Crystal	Symmetry	System	Functional	Result
monoclinic Ba₂Sr₆Ca	C2/m	-	DFT-PBEsol	Debye temperature from elastic constants 123.4 K
tetragonal TiCoNi₂Al₄	P4/mmm	Mg dopant on a Ti site, 1 in 4	DFT-r2SCAN	mean density of states in a window of roughly ±0.4 eV centred on E_F 0.498 states/eV per atom
orthorhombic Sc₂ZrCoCu₂Al₃	Amm2	-	r2SCAN+rVV10	mean density of states in a window of roughly ±0.4 eV centred on E_F 0.787 states/eV per atom
orthorhombic BaMgY₂O₅	Immm	(100)-oriented surface, 5.6 Å film	DFT-HSE06	calculated lowest direct bandgap 3.111 eV